Simulation summary

At the HSE06 level, interstitial K in α-AlF3 (R-3c) shows a shortest K–F bond length, q = +1 of 2.29 angstrom.